Computed values

Ca1 I4 Sn1 (P2/m, #10) was studied in r2SCAN+rVV10, where its density of states effective mass of holes equals 2.5 m₀, its N_v at room temperature equals 9.8e+19 per cm³ and its VB1–VB2 splitting equals 0.86 eV. H1 K1 Se3 (P-1, #2) was studied in r2SCAN+rVV10, where its density of states effective mass of holes equals 3.9 m₀, its N_v at room temperature equals 2e+20 per cm³ and its VB1–VB2 splitting equals 0.40 eV. I2 S2 Sm1 Y1 (Pmm2, #25) was studied in r2SCAN+rVV10, where its density of states effective mass of holes equals 1.8 m₀, its N_v at room temperature equals 6.1e+19 per cm³ and its VB1–VB2 splitting equals 0.04 eV. Within r2SCAN+rVV10, CdOH (C2/m) is found to have a density of states effective mass of holes of 1.6 m₀ and a N_v at room temperature of 5.2e+19 per cm³. Within r2SCAN+rVV10, Se2 Ta1 (C2/m, #12) is found to have a density of states effective mass of holes of 1.8 m₀, a N_v at room temperature of 6e+19 per cm³ and a VB1–VB2 splitting of 1.15 eV. C7H7LaN2O8 (P-1, #2) was studied in r2SCAN+rVV10, where its density of states effective mass of holes equals 14 m₀, its N_v at room temperature equals 1.3e+21 per cm³ and its VB1–VB2 splitting equals 0.02 eV. Within r2SCAN+rVV10, Ge1 Se3 Ti1 (P-1, #2) is found to have a density of states effective mass of holes of 2.4 m₀, a N_v at room temperature of 9.1e+19 per cm³ and a ΔE to next VB (same spin) of 0.04 eV. InPS4 (C2/m) was studied in r2SCAN+rVV10, where its density of states effective mass of holes equals 3.7 m₀, its N_v at room temperature equals 1.8e+20 per cm³ and its VB1–VB2 splitting equals 0.11 eV. Mg(NO3)2·2H2O (P2_1/c, #14) was studied in r2SCAN+rVV10, where its density of states effective mass of holes equals 11 m₀, its N_v at room temperature equals 9.1e+20 per cm³ and its VB1–VB2 splitting equals 0.00 eV. Within r2SCAN+rVV10, H1 Sb1 (C2/m, #12) is found to have a density of states effective mass of holes of 1.9 m₀, a N_v at room temperature of 6.5e+19 per cm³ and a VB1–VB2 splitting of 0.00 eV. Within r2SCAN+rVV10, LiScBr4 (P2/m) is found to have a density of states effective mass of holes of 2.9 m₀, a N_v at room temperature of 1.2e+20 per cm³ and a VB1–VB2 splitting of 0.00 eV. Within r2SCAN+U+rVV10, Co2Br3Cl (Pmm2) is found to have a density of states effective mass of holes of 3.2 m₀, a N_v at room temperature of 1.4e+20 per cm³ and a ΔE to next VB (same spin) of 0.10 eV. Within r2SCAN+rVV10, I1 La1 P1 (C2/m, #12) is found to have a density of states effective mass of holes of 2.7 m₀, a N_v at room temperature of 1.1e+20 per cm³ and a VB1–VB2 splitting of 0.16 eV. ordered CaBr0.5Cl1.5 (C2/m, #12) was studied in r2SCAN+rVV10, where its density of states effective mass of holes equals 2.5 m₀, its N_v at room temperature equals 9.7e+19 per cm³ and its VB1–VB2 splitting equals 0.16 eV. Within r2SCAN+rVV10, AlOCl (Pca21) is found to have a density of states effective mass of holes of 3.0 m₀, a N_v at room temperature of 1.3e+20 per cm³ and a VB1–VB2 splitting of 0.05 eV. Within r2SCAN+rVV10, PbO (Cmce) is found to have a density of states effective mass of holes of 1.8 m₀, a N_v at room temperature of 6.3e+19 per cm³ and a VB1–VB2 splitting of 0.35 eV. MnC10O2N8H8 (P-1, #2) was studied in r2SCAN+rVV10, where its density of states effective mass of holes equals 10 m₀, its N_v at room temperature equals 8.5e+20 per cm³ and its ΔE to next VB (same spin) equals 0.00 eV. Within r2SCAN+rVV10, Cl2 Se2 Sn3 (C2/m, #12) is found to have a density of states effective mass of holes of 0.95 m₀, a N_v at room temperature of 2.3e+19 per cm³ and a VB1–VB2 splitting of 0.76 eV. Cl1 In1 S4 Sb2 (C2/m, #12) was studied in r2SCAN+rVV10, where its density of states effective mass of holes equals 2.0 m₀, its N_v at room temperature equals 7.3e+19 per cm³ and its VB1–VB2 splitting equals 0.07 eV. Within r2SCAN+rVV10, C2H3O7PU (P2_1/c, #14) is found to have a density of states effective mass of holes of 22 m₀, a N_v at room temperature of 2.6e+21 per cm³ and a VB1–VB2 splitting of 0.00 eV. Within r2SCAN+rVV10, LiNb6Cl19 (Pmma) is found to have a density of states effective mass of holes of 4.6 m₀, a N_v at room temperature of 2.5e+20 per cm³ and a VB1–VB2 splitting of 0.00 eV. Cl4 Ge3 S1 (Cc, #9) was studied in r2SCAN+rVV10, where its density of states effective mass of holes equals 6.2 m₀, its N_v at room temperature equals 3.9e+20 per cm³ and its VB1–VB2 splitting equals 0.03 eV. Within r2SCAN+rVV10, C6H16Ag2Cl4N2 (P2_1/c, #14) is found to have a density of states effective mass of holes of 6.8 m₀, a N_v at room temperature of 4.5e+20 per cm³ and a VB1–VB2 splitting of 0.00 eV. Within r2SCAN+rVV10, In2(C2O4)3·6H2O (P2_1/c, #14) is found to have a density of states effective mass of holes of 14 m₀, a N_v at room temperature of 1.3e+21 per cm³ and a VB1–VB2 splitting of 0.00 eV.